Computed values

## NbMn, (010) film, about 11 Å thick ({110} on the underlying cubic axes), with Cr for the outermost Mn
DFT-PBEsol results
average nearest-neighbor distance: 2.521 Å
geometric thickness (center to center of the outermost atoms): 9.096 Å
minimum distance d_min from a substitution site to any atom in the rest of the slab: 2.453 Å

## hexagonal GaMn3(0001), 4.2 Å thick layer
DFT-PBE results
remark: doubtful
average nearest-neighbor distance: 2.383 Å
vertical distance between the film's topmost and bottommost nuclei: 2.548 Å
minimum nearest-neighbour distance: 2.311 Å

## tetragonal NZr2(001) (P4_2/mnm), 4.9 Å thick layer
DFT-PBEsol results
average nearest-neighbor distance: 2.120 Å
vertical distance between the film's topmost and bottommost nuclei: 3.139 Å
minimum nearest-neighbour distance: 2.069 Å

## Au, thin (110)-oriented layer, ≈13 Å thick, Au → Pt substitution at the outermost Au sites
DFT-PBEsol results
average nearest-neighbor distance: 2.733 Å
geometric thickness (center to center of the outermost atoms): 10.98 Å
minimum distance d_min from a substitution site to any atom in the rest of the slab: 2.679 Å

## monoclinic ordered HgSe0.4Te0.6(100) (C2), 10.3 Å thick layer
DFT-PBE results
remark: doubtful: the cells may differ in a second way, such as a distortion that only some of them made, so their differences needn't come from the stated change
average nearest-neighbor distance: 2.614 Å
vertical distance between the film's topmost and bottommost nuclei: 9.897 Å

## β-NOTa(001) (P2_1/c), 7.7 Å thick layer
DFT-PBE results
average nearest-neighbor distance: 1.953 Å
vertical distance between the film's topmost and bottommost nuclei: 7.342 Å
minimum nearest-neighbour distance: 1.913 Å

## reidite (ZrSiO4) (I41/a), (001) surface, 10.6 Å film
DFT-PBE results
average nearest-neighbor distance: 1.745 Å
vertical distance between the film's topmost and bottommost nuclei: 9.683 Å
minimum nearest-neighbour distance: 1.668 Å

## trigonal ordered In0.5Al0.5As0.5Sb0.5(11-20) (P3m1), 8.6 Å thick layer
DFT-PBEsol results
average nearest-neighbor distance: 2.538 Å
vertical distance between the film's topmost and bottommost nuclei: 7.124 Å
minimum nearest-neighbour distance: 2.412 Å

## CaF2, thin (111)-oriented layer, ≈13 Å thick, F → Br substitution at the outermost F sites
DFT-PBE results
average nearest-neighbor distance: 2.469 Å
geometric thickness (center to center of the outermost atoms): 13.13 Å
minimum distance d_min from a substitution site to any atom in the rest of the slab: 2.854 Å

## orthorhombic GeMoSi(100) (Pnma), 9.3 Å thick layer
DFT-PBEsol results
average nearest-neighbor distance: 2.515 Å
vertical distance between the film's topmost and bottommost nuclei: 8.165 Å
minimum nearest-neighbour distance: 2.471 Å

## triclinic ReSSe (P-1), freestanding sheet, 1-layer-thick film
PBE+D3(BJ) results
average nearest-neighbor distance: 2.416 Å
geometric thickness (center to center of the outermost atoms): 3.794 Å
unit-cell edge length a: 6.439 Å
unit-cell parameter b: 6.548 Å

## BaCu (P63/mmc), (10-10) surface, 7.7 Å film
DFT-PBE results
average nearest-neighbor distance: 2.828 Å
vertical distance between the film's topmost and bottommost nuclei: 6.356 Å
minimum nearest-neighbour distance: 2.443 Å